- Pb₂FeNbO₆ (space group P4/mmm, #123), biaxial ε∥ = +1%, (100) plane: WC density of states within about 0.2 eV of the Fermi level 0.234 states/eV per atom, spin polarisation near the Fermi level -50.10 %, largest spin moment on one atom 3.622 μB; vs expt.: unstrained PbFe0.5Nb0.5O3 (alloy, rhombohedral perovskite, R3): ordered moment 0.8 μB (polycrystal, for Fe, 77 K, neutron diffraction)